First-principles data

beta-silicon nitride in P6_3/m, substitutional Ag impurity at the Si site (AgSi), net spin 3 μB at charge 0 and 2 μB at charge -1 | DFT-HSE06 (remark: such values missed their lab check) | reorganization energy in charge state 0, from the optimized geometry of charge state -1 0.56 eV | electron–phonon coupling strength (Huang–Rhys factor) in charge state 0, from the geometry of charge state -1 12 | effective mode energy in charge state 0, one-dimensional 0/-1 configuration coordinate 35 meV | reorganization energy in charge state -1, from the optimized geometry of charge state 0 0.61 eV | electron–phonon coupling strength (Huang–Rhys factor) in charge state -1, from the geometry of charge state 0 13 | effective mode energy in charge state -1, one-dimensional 0/-1 configuration coordinate 37 meV
zinc-blende indium phosphide in F-43m, substitutional Ga impurity at the P site (GaP), net spin 2 μB at charge 0 and 1 μB at charge -1 | DFT-HSE06 (remark: the spin is unsure; such values missed their lab check) | reorganization energy in charge state 0, from the optimized geometry of charge state -1 0.24 eV | electron–phonon coupling strength (Huang–Rhys factor) in charge state 0, from the geometry of charge state -1 17 | effective mode energy in charge state 0, one-dimensional 0/-1 configuration coordinate 13 meV | reorganization energy in charge state -1, from the optimized geometry of charge state 0 0.28 eV | electron–phonon coupling strength (Huang–Rhys factor) in charge state -1, from the geometry of charge state 0 17 | effective mode energy in charge state -1, one-dimensional 0/-1 configuration coordinate 15 meV
alpha-quartz silica, Ir interstitial (Ir_{i}), net spin 1 μB at charge 0 and 0 μB at charge -1 | DFT-r2SCAN (remark: such values missed their lab check) | reorganization energy in charge state 0, from the optimized geometry of charge state -1 1.16 eV | electron–phonon coupling strength (Huang–Rhys factor) in charge state 0, from the geometry of charge state -1 52 | effective mode energy in charge state 0, one-dimensional 0/-1 configuration coordinate 17 meV | reorganization energy in charge state -1, from the optimized geometry of charge state 0 1.40 eV | electron–phonon coupling strength (Huang–Rhys factor) in charge state -1, from the geometry of charge state 0 48 | effective mode energy in charge state -1, one-dimensional 0/-1 configuration coordinate 23 meV
zinc-blende SiGe in F-43m, substitutional Rh impurity at the Si site (RhSi), an ordered alloy, net spin 0 μB at charge +1 and 1 μB at charge 0 | DD-r²SCAN (remark: the same atoms are lower as another defect; such values missed their lab check) | reorganization energy in charge state +1, from the optimized geometry of charge state 0 0.14 eV | electron–phonon coupling strength (Huang–Rhys factor) in charge state +1, from the geometry of charge state 0 10 | effective mode energy in charge state +1, one-dimensional +1/0 configuration coordinate 13 meV | reorganization energy in charge state 0, from the optimized geometry of charge state +1 0.13 eV | electron–phonon coupling strength (Huang–Rhys factor) in charge state 0, from the geometry of charge state +1 9.9 | effective mode energy in charge state 0, one-dimensional +1/0 configuration coordinate 13 meV
monoclinic HfO2 in P21/c, F on O's site next to interstitial H, on the O site with 3 Hf neighbours at a mean 2.08 Å, net spin 0 μB at charge 0 and 1 μB at charge -1 | HISS (remark: one charge is never the lowest (negative U); such values missed their lab check) | reorganization energy in charge state 0, from the optimized geometry of charge state -1 1.14 eV | electron–phonon coupling strength (Huang–Rhys factor) in charge state 0, from the geometry of charge state -1 29 | effective mode energy in charge state 0, one-dimensional 0/-1 configuration coordinate 34 meV | effective mode energy in charge state -1, one-dimensional 0/-1 configuration coordinate 31 meV
corundum (alumina), Au interstitial (Au_{i}), net spin 1 μB at charge +2 and 0 μB at charge +1 | HISS (remark: the same atoms are lower as another defect; it has rearranged away from the named sites; such values missed their lab check) | reorganization energy in charge state +2, from the optimized geometry of charge state +1 1.43 eV | electron–phonon coupling strength (Huang–Rhys factor) in charge state +2, from the geometry of charge state +1 61 | effective mode energy in charge state +2, one-dimensional +2/+1 configuration coordinate 18 meV | reorganization energy in charge state +1, from the optimized geometry of charge state +2 1.79 eV | electron–phonon coupling strength (Huang–Rhys factor) in charge state +1, from the geometry of charge state +2 82 | effective mode energy in charge state +1, one-dimensional +2/+1 configuration coordinate 18 meV
4H-SiC in P63mc, interstitial Fe, net spin 3 μB at charge +1 and 2 μB at charge 0, in a metastable form at charge +1 | HISS (remark: such values missed their lab check) | reorganization energy in charge state +1, from the optimized geometry of charge state 0 0.43 eV | electron–phonon coupling strength (Huang–Rhys factor) in charge state +1, from the geometry of charge state 0 6.6 | effective mode energy in charge state +1, one-dimensional +1/0 configuration coordinate 58 meV | reorganization energy in charge state 0, from the optimized geometry of charge state +1 0.42 eV | electron–phonon coupling strength (Huang–Rhys factor) in charge state 0, from the geometry of charge state +1 6.3 | effective mode energy in charge state 0, one-dimensional +1/0 configuration coordinate 59 meV
HfSiO4 in I41/amd, vacancy of O, net spin 0 μB at charge 0 and 1 μB at charge -1 | DFT-r2SCAN (remark: one charge is never the lowest (negative U); from an extrapolated curve; such values missed their lab check) | reorganization energy in charge state -1, from the optimized geometry of charge state 0 1.16 eV | electron–phonon coupling strength (Huang–Rhys factor) in charge state -1, from the geometry of charge state 0 53
diamond cubic silicon, Pt-Na pair (Pt_{Si}–Na_{i}), net spin 0 μB at charge +1 and 1 μB at charge 0 | DFT-HSE06 (remark: the spin is unsure; such values missed their lab check) | reorganization energy in charge state +1, from the optimized geometry of charge state 0 0.16 eV | electron–phonon coupling strength (Huang–Rhys factor) in charge state +1, from the geometry of charge state 0 8.2 | effective mode energy in charge state +1, one-dimensional +1/0 configuration coordinate 20 meV | reorganization energy in charge state 0, from the optimized geometry of charge state +1 0.14 eV | electron–phonon coupling strength (Huang–Rhys factor) in charge state 0, from the geometry of charge state +1 11 | effective mode energy in charge state 0, one-dimensional +1/0 configuration coordinate 12 meV
HfZrO4 in Pc, Pt on Hf's site, net spin 1 μB at charge +1 and 0 μB at charge 0 | DFT-HSE06 (remark: such values missed their lab check) | reorganization energy in charge state +1, from the optimized geometry of charge state 0 0.93 eV | electron–phonon coupling strength (Huang–Rhys factor) in charge state +1, from the geometry of charge state 0 24 | effective mode energy in charge state +1, one-dimensional +1/0 configuration coordinate 31 meV | reorganization energy in charge state 0, from the optimized geometry of charge state +1 1.02 eV | electron–phonon coupling strength (Huang–Rhys factor) in charge state 0, from the geometry of charge state +1 26 | effective mode energy in charge state 0, one-dimensional +1/0 configuration coordinate 33 meV
α-germanium selenide in Pnma, substitutional Ti impurity at the Ge site (TiGe) | r²SCAN+rVV10 with HSE06 band edges (remark: unreliable, as a larger cell changes the relaxation energy greatly; this method missed its lab check on levels) | Franck–Condon relaxation energy on electron trapping by the +1 charge state 0.15 eV | ⟨ħω⟩ (e⁻ capture, initial q = +1) 19 meV
monoclinic gallium oxide, N interstitial (N_{i}), net spin 1 μB at charge 0 and 0 μB at charge -1, in a metastable form at charge -1 | DFT-r2SCAN (remark: a lower electronic state was found; such values missed their lab check) | reorganization energy in charge state 0, from the optimized geometry of charge state -1 1.28 eV | electron–phonon coupling strength (Huang–Rhys factor) in charge state 0, from the geometry of charge state -1 39 | effective mode energy in charge state 0, one-dimensional 0/-1 configuration coordinate 28 meV | reorganization energy in charge state -1, from the optimized geometry of charge state 0 1.20 eV | electron–phonon coupling strength (Huang–Rhys factor) in charge state -1, from the geometry of charge state 0 31 | effective mode energy in charge state -1, one-dimensional 0/-1 configuration coordinate 33 meV